Simulation summary

## NaAg3Ti2Se6 (space group P31m)
r2SCAN+rVV10 results
theoretical density: 5.56 g/cm^3
formation energy ΔE_cp relative to the most competing phases: 68 meV per atom
atomisation energy per atom: 3.86 eV atom⁻¹

## InAl4P5 (space group I-4)
ensemble Monte Carlo (on r2SCAN's valleys corrected by HSE06) results
relative decrease in electron velocity between the peak-velocity field and twice that field: 14 %
electron peak velocity v_peak: 1.31 10⁷ cm/s
field E at which electron v_d reaches 90% of v_max: 66 kV/cm
Monte Carlo electron mobility along the field: 480 cm2/V·s
ensemble-averaged electron energy at a field strength of 100 kV/cm: 0.155 eV
electron ⟨v⟩ over the first 50 nm travelled at F = 100 kV/cm: 1.33 10⁷ cm/s